Compound; Symmetry; System; Functional; Remark; Result
the transition state of the gas-phase oxidative addition RhCl(CO)2 + HBr → RhHBrCl(CO)2; -; singlet path; ωB97X-D3(BJ); -; "imaginary frequency magnitude 616 1/cm; net Hirshfeld charge on the first reactant moiety 0.07 e"
ferroelectric orthorhombic hafnia; -; complex of a Sr-on-Hf substitution and a H interstitial defect (Sr_{Hf}–H_{i}), charge state -3, C1 symmetry; PBEsol at r2SCAN's lattice; -; average H–Hf bond length over 2 bonds to the defect H 2.030 Å
sublimation Zr2(C8H20N2Si)4(s) → Zr2(C8H20N2Si)4(g) (C8H20N2Si has SMILES CC(C)[N-][Si](C)(C)[N-]C(C)C); -; molecular solid, P21/c, 4 f.u. per primitive cell; r2SCAN+rVV10//rev-vdW-DF2; the same calculation in rev-vdW-DF2 missed its lab check on differences between like compounds; "sublimation energy at 0 K without ZPE 194.9 kJ/mol; ΔH_subl at 298 K (est., static energy less 2RT) 189.9 kJ/mol"
interfacial N dangling bond backed by two Si and one Ga, with F added, in Si3N4 on the polar faces of Al0.25Ga0.75N; -; interface 1, a-Si3N4 on the metal face of Al0.25Ga0.75N(0001), 1.1 Å into the Si3N4; HISS; "one site in one model; a lower structure may be missing; the passivant doesn't stay bonded at the defect; the defect moves or rebonds away from this site; a nearby site is lower; a lower state of another sort isn't counted; the same calculation in HSE06 missed its lab check"; 0/-1 CTL relative to the Al0.25Ga0.75N VBM 1.58 eV
wurtzite CdS; P63mc; interstitial Ag, with the pure elements as reservoirs; HSE06 hybrid DFT; "a lower state may be missing; not checked against measurements"; "ΔH_f (E_F = E_VBM + E_g/2) 0.82 eV; equilibrium charge state for a mid-gap Fermi level 1 e; E_f(q = +1, E_F = E_VBM) -0.29 eV"
amorphous indium-zinc oxide (2:1 In:Zn); -; "In atom (bonded to 6 O; 2.75 Å from the defect) at interstitial H (charge -1; as a hydroxyl; nearest metals Zn at 2.4 Å, In at 2.5 Å, Zn at 2.6 Å, In at 2.8 Å and In at 3.1 Å)"; r2SCAN meta-GGA; "such values missed their lab check, which had only other elements; a learned potential made the glass; metals trap two of the electrons, and in HSE06 such forms are almost never as stable as charge +1; includes a lasting rearrangement of the glass; the sign means little, as η is near 1"; "QCC C_Q for In-115 -152 MHz; quadrupolar asymmetry parameter η_Q 0.97"
Rh self-diffusion along the coincidence interface of Rh(111) with N-terminated wurtzite AlN(000-1); -; commensurate 4:3 interface supercell, rotated 30°, AlN strained -0.1%/-0.1%; r2SCAN meta-GGA; "this method missed its lab check; an idealized interface; may depend on the cell's width"; "migration energy of the Rh self-interstitial atom (SIA) in the [-101] direction 0.03 eV; migration energy of the Rh self-interstitial atom (SIA) in the [1-21] direction 0.03 eV"
C; Fd-3m; Ag on C's site, net spin 1 μB at charge +2 and 2 μB at charge +1; HSE06 hybrid DFT; "the spin is unsure; such values missed their lab check"; spectral width of the emission at T = 0 K (e⁻ capture, initial q = +2) 0.17 eV
rock-salt-structured ZnO with Zn-site Be substitution (1 in 16 f.u.); -; SG R3m, relaxed to stress = 0, a_pc ≤ b_pc ≤ c_pc, 1 domain, 0 K, const. strain; DFT (PBEsol); "the same calculation in r2SCAN+rVV10 missed its lab check; the gap is narrow, which makes responses unsure"; "average total (electronic + ionic) dielectric constant 25.9; static κ along the a axis 25.9; b-axis static dielectric constant 25.9; static permittivity ε_c 25.9"
the reaction Al(C2H5)3* → Al(C2H5)2* + C2H5* on Al/Ir-terminated IrAl(110) precovered with 2.9 PF3 per nm²; -; 1.02 nm² cell; harmonic transition-state theory on r2SCAN+rVV10//rev-vdW-DF2; "the same calculation in rev-vdW-DF2 missed its lab check on clean surfaces' barriers; the barrier may be far too high, as the path may not begin at the reactant's lowest pose; the saddle has no imaginary mode on a rigid slab; may be too fast, as any rise to the separated fragments isn't counted"; log10 of the unblocked reaction probability per gas-surface encounter at 300 °C (no blocking by the layer) 0.0
MgO; Fm-3m; Mn on Mg's site, net spin 4 μB at charge +1 and 5 μB at charge 0; DD-r2SCAN; such barriers missed their lab check, and real ones can be far lower; "classical electron trapping barrier from configuration-coordinate potential energy curves, defect charge +1 before capture 1.37 eV; nonradiative electron capture barrier in the Marcus approximation, charge state +1 before capture 1.60 eV; Marcus barrier for valence-band hole capture by the 0 charge state 0.33 eV"
the transition state of the gas-phase ligand exchange SiHCl(CH3)2 + Al(CH3)3 → SiH(CH3)3 + Al(CH3)2Cl; -; singlet path; ωB97X-D3(BJ); -; "imaginary frequency magnitude 285 1/cm; Si–Al bond length (additional bond between the reactants) 2.86 Å; Si-Al Mayer bond order (extra bond between the reactants) 0.13; net Hirshfeld charge on the first reactant moiety 0.07 e"
InSb (space group F-43m) doped with 4.5×10²⁰ cm⁻³ Si occupying 3.12% of the In sublattice; -; ordered neutral dopants, r2SCAN+rVV10 lattice parameters of the pristine host, spin-orbit coupling neglected; LAK on r2SCAN geometries; not checked against measurements; free-electron density normalized to the dopant density (n/N_dop) 1
polar Pca2₁ Hf0.5Zr0.5O2 with cation-site fractions of 3.12% Ga and 3.12% P; -; no applied stress, one quasirandom Hf15Zr15GaPO64 supercell, single-domain homogeneous reversal, Pbcm-mediated, O crossing from one side of the cation planes to the other; DFT-LDA; "the same calculation in r2SCAN+rVV10 missed its lab check; real films switch at far lower fields"; "intrinsic switching field from the maximum slope of the energy path, forward 31.4 MV/cm; E_c (intrinsic, max. path slope, backward) 32.3 MV/cm"
gaseous V(NEtMe)4; -; name: tetrakis(ethylmethylamido)vanadium; binary-encounter-Bethe (BEB) theory on G0W0 levels//ωB97X-D3(BJ); not checked against measurements; "Maxwell-averaged electron ionisation rate coefficient ⟨σv⟩ at T_e = 2 eV 2.2e-15 m³/s; Maxwell-averaged electron ionisation rate coefficient ⟨σv⟩ at T_e = 3 eV 1.4e-14 m³/s; Maxwell-averaged electron ionisation rate coefficient ⟨σv⟩ at T_e = 5 eV 7.8e-14 m³/s; Maxwell-averaged electron ionisation rate coefficient ⟨σv⟩ at T_e = 10 eV 3.8e-13 m³/s"
monoclinic gallium(III) oxide; -; complex of a Ca-on-Ga substitution and an O vacancy defect (CaGa–VO), O site: 3-fold Ga coordination, mean distance 1.91 Å, Ga site: 6-fold O coordination, mean distance 2.00 Å, net moment 1 μB (q = 0) and 0 μB (q = -1), metastable geometry for q = -1; DD-r2SCAN; "one charge is never the lowest (negative U); the host also self-traps holes; such barriers missed their lab check, and real ones can be far lower"; Marcus barrier for valence-band hole capture by the -1 charge state 1.33 eV
reaction SiI* + H* → HI* + Si* on Si-terminated TaSi2(10-12) precovered with 7.9 Si per nm²; -; lateral cell area: 1.53 nm²; rev-vdW-DF2; "not checked against measurements; the surface itself rearranges"; surface reaction energy ΔE, each adsorbate in its own cell 0.99 eV
GaN(10-10) (clean surface); -; "W atom (in C6O5W; bonded to 6 C, and to Ga of the surface) of reacted W(CO)6 (split into C6O5W (on Ga and N) and O (on Ga)), adsorbed at an areal density of 1.01/nm²"; PBEsol ΔSCF on r2SCAN+rVV10 geometries; "its lab check passed, but had no case like this; its calibration, in a metal, may not carry over; other products may be lower; less sure for a transition metal in a compound"; W 4f7/2 core ionization energy (relative to the vacuum level of the surface with no adsorbate, calibrated using one experimental peak) 36.65 eV
P_1 on Au(100); -; -; DFT (PBEsol); not checked against measurements; adsorption energy relative to the free atom (negative = bound) -4.594 eV
bare Ir(111); -; ordered monolayer of the thiol C11H25NS (R-SH → RS* + ½ H2, R = 11-aminoundecyl), 3.93 molecules per nm², 1 per cell; r2SCAN+rVV10 on rev-vdW-DF2 geometries; not checked against measurements; work function of the bare surface 5.63 eV
the reaction Si3H8* → SiH3SiH2* + SiH3* on Si-terminated IrSi(011) (axes b < a < c) precovered with 2.5 CH2CHCH2 per nm²; -; 1.57 nm² cell; rev-vdW-DF2; "this method missed its lab check on clean surfaces' barriers; the layer rearranges into a higher form than its reference, and a lower one may exist; the path may rise further; only an estimate, as no saddle converged; further bonds break past the saddle"; "reverse barrier referenced to the products adsorbed separately 3.71 eV; transition-state level on the energy profile, with the gas-phase reactant as zero 0.33 eV"
(110) surface of GaP, otherwise clean; -; reaction CH3* + H* → CH4(g) (recombinative desorption) at two bonded surface atoms (Ga-CH3 and P-H), lateral cell size 1.25 nm²; RPBE//r2SCAN+rVV10; not checked against measurements; "energy of the separated products relative to the initial state -0.38 eV; surface reaction energy before desorption of the gaseous product -0.23 eV; desorption energy E_des of the gaseous product -0.15 eV"
hydroxyl-terminated bixbyite In2O3(111) with 3.4 bridging OH groups per square nanometer; -; "Cl atom (in Cl5Si2; bonded to Si; one of 4 alike) of the adsorbed product of the step O-H* + Si2Cl6 → O-Si(SiCl3)Cl2* + HCl (SiCl3 = trichlorosilyl), adsorbed at an areal density of 0.56/nm²"; r2SCAN+rVV10; the product may have lower forms; "length of the Cl–Si bond 2.04 Å; vertical distance above the highest heavy atom of the adsorbate-free surface 2.2 Å"
unsupported 6-cation-layer HfO2 (-111) slab cleaved from the monoclinic P21/c phase; -; Y-doped in the first subsurface cation layer, 2 Y on Hf sites and 1 oxygen vacancy per 44 Å², unpassivated; PBEsol on r2SCAN+rVV10 geometries; "the same calculation in r2SCAN+rVV10 missed its lab check; includes a move of the O vacancy to the surface"; E_seg(Y) relative to the slab's central layers (negative means segregation is preferred) -0.505 eV per Y